{"compound": "LaAu2Si", "space_group": "No. 63", "method": "r2SCAN", "average interband ε₂ between 800 and 2500 nm": 26}
{"compound": "BaNi2S4", "space_group": "No. 11", "method": "r2SCAN", "K/G": 2.09, "vl [km/s]": 4.53, "speed of sound (transverse waves) [km/s]": 2.45, "average elastic wave velocity vm [km/s]": 2.73, "Debye temperature θD [K]": 298, "minimum lattice thermal conductivity [W m⁻¹ K⁻¹]": 0.70}
{"compound": "SrIr2P2", "space_group": "No. 154", "method": "r2SCAN shifted to the HSE06 gap", "long-wavelength limit of the optical refractive index n∞": 5.31, "high-frequency relative permittivity": 28.1, "n(589 nm)": 3.90, "static electronic birefringence": 0.449, "birefringence (λ = 589 nm)": 0.528, "absorption threshold for vertical transitions at α = 1 μm⁻¹ [eV]": 0.62}
{"compound": "Ta3PdAg", "space_group": "No. 107", "method": "r2SCAN", "average interband ε₂ between 800 and 2500 nm": 38}
{"compound": "CsPdSe", "space_group": "C2/m", "method": "r2SCAN+rVV10", "PDOS(EF) of palladium 4d orbitals per eV per atom of Pd": 0.31, "PDOS(EF) of selenium 4p orbitals per eV per atom of Se": 0.34}
{"compound": "FeRh6Ga", "space_group": "C2/m", "method": "r2SCAN + spin-orbit coupling", "magnetocrystalline anisotropy constant [MJ/m³]": 0.41, "magneto-crystalline anisotropy energy E_MCA [meV per magnetic atom]": 0.28}
{"compound": "KAg3F6", "space_group": "No. 65", "method": "HSE06", "largest magnitude of the magnetisation integrated over one Ag-centred atomic sphere [μB]": 0.56, "largest magnitude of the magnetisation integrated over one F-centred atomic sphere [μB]": 0.11}
{"compound": "CrTa3(PO4)6", "space_group": "R3", "method": "r2SCAN+U", "K0 [GPa]": 68}
{"compound": "Sc6Ge2TeS3", "space_group": "No. 12", "method": "HSE06", "computed SOC-corrected band gap [eV]": 0.00}
{"compound": "MgCu8In3", "space_group": "No. 160", "method": "r2SCAN", "bare plasma frequency ωpl [eV]": 6.26, "vF,rms [×10⁵ m/s]": 8.10, "interconnect figure of merit ρλ [×10⁻¹⁶ Ω m²]": 10.8, "minimum plasma frequency [eV]": 6.24, "maximum plasma frequency [eV]": 6.29, "ρλ product along the best axis [×10⁻¹⁶ Ω m²]": 10.8}
{"compound": "RaY2F8", "space_group": "No. 12", "method": "r2SCAN", "conduction-band effective mass at 12° from the normal to the (001) plane [m_e]": 0.81, "electron effective mass at 12° from the a axis [m_e]": 0.91, "effective electron mass in the b direction [m_e]": 1.1}
{"compound": "LaCu2Si", "space_group": "P63/mmc", "method": "r2SCAN", "closest Cu–Si contact distance [Å]": 2.43, "closest La–Cu contact distance [Å]": 3.02}